DFT results

Si vacancy on the Si-terminated (101) surface of C11b MoSi2, bulk-truncated surface, most stable termination; RPBE + transition-state theory with r²SCAN vibrations (remark: the same calculation in r2SCAN missed its lab check on pure metals' adatoms; this ideal face wouldn't be stable in equilibrium; may not be converged with the cell's size); log10 of the surface mass-transport diffusivity δD (cm³/s) at 100 °C across [010], stoichiometric crystal: -47.0; log10 of the surface mass-transport diffusivity δD (cm³/s) at 300 °C across [010], stoichiometric crystal: -33.5; log10 of the surface mass-transport diffusivity δD (cm³/s) at 400 °C across [010], stoichiometric crystal: -29.7